First-principles data

When the complex formed by a calcium-on-aluminum substitution and a zinc-on-aluminum substitution (Ca_Al–Zn_Al) in alpha-Al2O3 is calculated with PBE0, the association energy for Ca_Al^{×} + Zn_Al^{×} ⇌ (Ca_Al–Zn_Al)^{×} (energy cost of separating the pair) is 0.80 eV, the association energy for Ca_Al′ + Zn_Al^{×} ⇌ (Ca_Al–Zn_Al)′ (energy cost of separating the pair) is 0.48 eV and the association energy for Ca_Al′ + Zn_Al′ ⇌ (Ca_Al–Zn_Al)′′ (energy cost of separating the pair) is -0.44 eV.